Simulation summary

According to r2SCAN, tetragonal Li$_{2}$BeTiO$_{4}$ [I-4, No. 82] has a splitting of the top two valence bands of 0.08 eV.

At the r²SCAN+rVV10 level, tetradymite-type Sb2Te2Se [R-3m] shows a splitting of the top two valence bands of 1.34 eV.

According to r²SCAN+rVV10, monoclinic Ba$_{2}$CdCl$_{6}$ [P2$_{1}$/c, No. 14] has a splitting of the top two valence bands of 0.00 eV.

According to r²SCAN+rVV10, TlPaCl6 [C2/m] has a splitting of the top two valence bands of 0.48 eV.

At the r²SCAN+rVV10 level, orthorhombic CdH$_{2}$SeBr$_{2}$ [Cmc2$_{1}$, No. 36] shows a splitting of the top two valence bands of 0.03 eV.

According to r²SCAN+rVV10, triclinic C$_{9}$H$_{14}$ClNO$_{4}$S$_{2}$ [P-1, No. 2] has a splitting of the top two valence bands of 0.14 eV.

According to r²SCAN+rVV10, orthorhombic BaLaCuSe$_{2}$S [Cmcm, No. 63] has a splitting of the top two valence bands of 0.00 eV.

At the r2SCAN level, monoclinic CuAuSe$_{3}$S [P2$_{1}$/m, No. 11] shows a splitting of the top two valence bands of 0.23 eV.

At the r2SCAN level, trigonal Sr$_{4}$Rh$_{2}$HfO$_{9}$ [P321, No. 150] shows a splitting of the top two valence bands of 0.00 eV.

At the r²SCAN+rVV10 level, tetragonal DyErO$_{2}$Br$_{2}$ [P4mm, No. 99] shows a splitting of the top two valence bands of 0.04 eV.

According to r2SCAN, CaC2O4 [C2/m] has a splitting of the top two valence bands of 0.36 eV.

At the r²SCAN+rVV10 level, tetragonal AgIn$_{2}$AsTe$_{2}$ [I-4m2, No. 119] shows a splitting of the top two valence bands of 0.00 eV.